First-principles data

| crystal | symmetry | case | theory | remark | result |
|---|---|---|---|---|---|
| YCu2ScO2Se2 | #99 | conduction electrons | r2SCAN+SOC | The undoped crystal's own electrons and holes change the coefficient by 10 μV/K or more up to 10¹⁸ per cm³ at 900 K, and the second set's often at heavier doping and lower temperature too. Those values hang on the gap, and on giving electrons and holes the same relaxation time. r2SCAN usually makes a gap too narrow. HSE06 gives these bands a gap of 2.10 eV | 600 K Seebeck coefficient when doped to 1e+18 carriers per cubic centimeter -648 μV K⁻¹; 600 K Seebeck coefficient when doped to 1e+19 carriers per cubic centimeter -450 μV K⁻¹; 600 K Seebeck coefficient when doped to 1e+20 carriers per cubic centimeter -253 μV K⁻¹; 600 K Seebeck coefficient when doped to 1e+21 carriers per cubic centimeter -79 μV K⁻¹ |
| HfTi2Pt4Sb4 | I-42m | - | r²SCAN | - | mean on-site force constant Φ_ii of Hf 230 N/m; mean on-site force constant Φ_ii of Ti 161 N/m; mean on-site force constant Φ_ii of Pt 190 N/m; mean on-site force constant Φ_ii of Sb 174 N/m |
| Ag2MgSiSe4 | #121 | - | r2SCAN+rVV10 | without LO-TO splitting | highest optical phonon frequency at Γ 415 1/cm |
| Ba3TiS5 | I4/mcm | - | r2SCAN and r2SCAN+rVV10 | - | high-frequency dielectric constant 5.51; vibrational part of the static dielectric constant 11.0; optical refractive index 2.35; optical anisotropy Δn 0.065; sub-gap reflectivity R 0.162; high-frequency polarizability α_∞ 35.3 Å³ per formula unit |
| S12A7 | #82 | - | r²SCAN | - | powder d_eff 0.21 pm/V; maximum SHG coefficient d for parallel pump and harmonic polarizations 0.28 pm/V; Miller δ 0.042 pm/V |
| K2MoO2S2 | C2/c | holes | r2SCAN+SOC | - | 300 K Seebeck coefficient when doped to 1e+18 carriers per cubic centimeter 654 μV K⁻¹; 300 K Seebeck coefficient when doped to 1e+19 carriers per cubic centimeter 456 μV K⁻¹; 300 K Seebeck coefficient when doped to 1e+20 carriers per cubic centimeter 258 μV K⁻¹; 300 K Seebeck coefficient when doped to 1e+21 carriers per cubic centimeter 75 μV K⁻¹ |
| Ba2Mg17 | R-3m | - | r²SCAN | - | ħω_p 3.3 eV; r.m.s. band velocity at the Fermi level 0.44 ×10⁶ m/s; electronic density of states N(E_F) for both spin directions 0.59 per eV per atom; Eliashberg coupling constant λ 0.36; transport EPC parameter 0.35; energy below which phonons contribute 50% of the transport coupling constant λ_tr 19 meV |
| Ag2InBS4 | #82 | conduction electrons | HSE06+SOC | - | (PF/τ)_max (300 K) 1.9 ×10¹⁰ W/(m K² s); (PF/τ)_max (600 K) 5.0 ×10¹⁰ W/(m K² s); (PF/τ)_max (900 K) 8.8 ×10¹⁰ W/(m K² s) |
| Nb2Si2O8(SO4) | #9 | - | r²SCAN | - | RI for light linearly polarised in the direction θ = 12° (from z), φ = 0° (from x) 1.756; refractive index n_b (E ∥ b) 1.791; RI for light linearly polarised in the direction θ = 78° (from z), φ = 180° (from x) 1.795 |
| AgGeF5 | C2/c | electrons | HSE06+SOC | - | (PF/τ)_max (300 K) 3.1 ×10¹⁰ W/(m K² s); (PF/τ)_max (600 K) 8.7 ×10¹⁰ W/(m K² s); (PF/τ)_max (900 K) 16 ×10¹⁰ W/(m K² s) |
| CuAl5Se8 | #5 | for T = 600 K | r²SCAN | - | ω at 50% κ_ph accumulation (100 nm grains) 45 1/cm; ω at 90% κ_ph accumulation (100 nm grains) 105 1/cm |
| Ga4BiAs3 | #38 | conduction electrons | HSE06+SOC | - | 900 K Seebeck coefficient when doped to 1e+18 carriers per cubic centimeter -18 μV K⁻¹; 900 K Seebeck coefficient when doped to 1e+19 carriers per cubic centimeter -69 μV K⁻¹; 900 K Seebeck coefficient when doped to 1e+20 carriers per cubic centimeter -120 μV K⁻¹ |